Crystal, Symmetry, System, Theory, Remark, Highest Γ-point phonon frequency [cm^-1]
La4Au3Zn, P4/mmm, at 8 GPa, DFT (r2SCAN), without LO-TO splitting, 138